Formula & Symmetry & Case & Functional & Remark & Result \\
\hline
hexagonal intermetallic La3Ag & P63/mmc & - & PET-OMat-S (machine-learned potential) & - & formation energy 0.0 eV per atom \\
tetragonal K2ZrWO6 (potassium zirconium tungsten oxide) & P4/mmm & applied [110]–[001] shear of +3% & DFT-PBEsol & - & density of states within about 0.2 eV of the Fermi level 0.097 states/eV per atom; energy relative to the unstrained cell 2.808 meV/atom; shear stress 2.270 GPa \\
orthorhombic intermetallic RuCo2 & Amm2 & - & PET-OMat-S (machine-learned potential) & - & volume 12 Å³ per atom \\
monoclinic Hf2Ti5N7 (hafnium titanium nitride) & C2/m & ordered, space group C2/m, 48% unlike pairs & WC & - & density of states within about 0.4 eV of the Fermi level 0.421 states/eV per atom \\
rhombohedral Si7C4Ge3 & R3m & pressurized to 1.5 GPa & rev-vdW-DF2 & - & volume 14 Å³ per atom \\
hexagonal Sc2GaAlO6 (scandium gallium aluminum oxide) & P-6m2 & -3% (0001) biaxial strain & DFT (LDA) & - & volume 10 Å³ per atom \\
HfTi3O8 & Pm & - & DFT-PBEsol & - & formation energy -3.2 eV per atom \\
CsCl-type AuLu & - & +2% (001) biaxial strain & WC & - & mean Fermi velocity 7.089 10⁵ m/s; mean in-plane stress, positive in tension 2.250 GPa \\
Ni2SSe & R-3m & - & vdW-DF & - & lowest optical phonon at the zone centre (negative if imaginary) 50.75 cm⁻¹ \\
tetragonal La2RuVO6 (lanthanum ruthenium vanadium oxide) & P4/mmm & pressurized to 7.5 GPa & DFT-r2SCAN & doubtful & magnetic moment 0.1 μB per atom \\
tetragonal HfZr3O8 (hafnium zirconium oxide) & I-42m & - & DFT-PBE & - & calculated smallest direct gap 4.197 eV \\
orthorhombic intermetallic Ag5CdSn2 & Pmm2 & - & DFT-PBEsol & - & lattice constant a 4.743 Å; lattice constant b 6.081 Å; lattice constant c 5.207 Å; density 9.831 g/cm³; mean distance to the nearest neighbour 2.925 Å \\
Rb4Pd3Ni3S8 & C2 & -1% biaxial strain in the (001) plane & DFT-PBE & - & energy relative to the unstrained cell 0.493 meV/atom; mean in-plane stress, positive in tension -0.325 GPa \\
cubic Ti & Fm-3m & +3% (110) biaxial strain & DFT (LDA) & - & density of states within about 0.2 eV of the Fermi level 1.833 states/eV per atom; mean Fermi velocity 3.234 10⁵ m/s \\
tetragonal Sr2HfZrO6 (strontium hafnium zirconium oxide) & I4/m & +0.8% (001) biaxial strain & DFT (LDA) & - & energy relative to the unstrained cell 1.706 meV/atom; mean in-plane stress, positive in tension 2.536 GPa \\
calcite-type GaBO3 & - & +2.4% (0001) biaxial strain, out-of-plane dimension fixed & DFT-r2SCAN & - & calculated smallest direct gap 4.314 eV \\
hexagonal intermetallic Ag3Sn & P-6m2 & pressurized to 5 GPa & DFT-r2SCAN & - & density of states within about 0.2 eV of the Fermi level 0.250 states/eV per atom; mean Fermi velocity 13.07 10⁵ m/s \\
LuAu2In & Fm-3m & - & revTPSS & - & density of states within about 0.2 eV of the Fermi level 0.391 states/eV per atom; mean Fermi velocity 8.958 10⁵ m/s \\
W2MoS6 (tungsten molybdenum sulfide) & - & two-dimensional crystal, uniaxially strained in-plane by +0.8%, normal to a shortest lattice vector & DFT-PBEsol & - & calculated smallest direct gap 1.823 eV \\
trigonal Al2NP & P3m1 & -1.2% (10-10) biaxial strain & PET-MAD-S 1.6 (machine-learned potential) & - & lowest optical phonon at the zone centre (negative if imaginary) 169.6 cm⁻¹ \\
VI2 & P-3m1 & - & PET-OMat-S+D3(BJ) (machine-learned potential) & - & volume 31 Å³ per atom \\
FeCrO4 (iron chromium oxide) & - & two-dimensional crystal & RPBE & - & work function 6.8 eV \\
chalcopyrite AgAlSe2 & I-42d & - & DFT-PBE & - & lowest optical phonon at the zone centre (negative if imaginary) 29.06 cm⁻¹ \\
tetragonal Zr2Ba2N3F3 & P4mm & -1% (001) biaxial strain & PET-OMAD-S (machine-learned potential) & - & volume 16 Å³ per atom \\